Computed values

According to BEEF-vdW on rev-vdW-DF2 geometries, an ordered monolayer of the alcohol C10H5F17O (R-OH → RO* + H*, R = 1H,1H,2H,2H-perfluorodecyl, H* on a surface anion) on bare tetragonal SrTiO3(001), TiO2-ended (Γ = 1.65 molecules nm⁻², 1/cell) (remark: not checked against measurements) has a grafting energy per molecule from the vapour onto the ungrafted surface (favourable when negative) of -2.27 eV.
According to r²SCAN+rVV10 on rev-vdW-DF2 geometries, an ordered monolayer of the sulfonic acid C8H18O3S (R-SO3H → RSO3* + H*, R = octyl, H* on a surface anion) on rutile SnO<sub>2</sub>, clean (110) surface (Γ = 3.11 molecules nm⁻², 2/cell) (remark: not checked against measurements; sensitive to the slab's thickness) has a grafting energy per molecule from the vapour onto the ungrafted surface (favourable when negative) of -3.56 eV.